Q: What does r2SCAN give for CaAlSiO4(OH) (P212121)?
A: The C11 is 280 GPa, the C12 is 59.9 GPa, the C13 is 89.4 GPa, the C22 is 248 GPa, the C23 is 84.9 GPa and the C33 is 346 GPa.

Task: estimate the r²SCAN+rVV10 and r²SCAN result for zinc-blende ZnTe.
Answer: C11 73.7 GPa, C12 41.6 GPa and C44 34.0 GPa
When it is measured, the C11 is 72.2 GPa (cubic), the C12 is 40.7 GPa (cubic) and the C44 is 31.2 GPa (300 K).

Q: What does r2SCAN give for monoclinic ordered RuSb₀.₅As₁.₅ (Pm, No. 6)?
A: The C11 is 297 GPa, the C12 is 97.7 GPa, the C13 is 99.1 GPa, the C22 is 247 GPa, the C23 is 40.9 GPa and the C33 is 355 GPa.

Q: What does r²SCAN+rVV10 and r²SCAN give for monoclinic Cu(C₄H₄N₂)(SCN) (P2₁, No. 4)?
A: The C46 is -2.9 GPa.